Crystal & Space group & Method & Remark & Theoretical smallest direct gap [eV] \\
\hline
CdHg2STe2 & P3m1 & r2SCANh & doubtful: the run may have ended in a false, metastable or unconverged electronic or spin state & 0.245 \\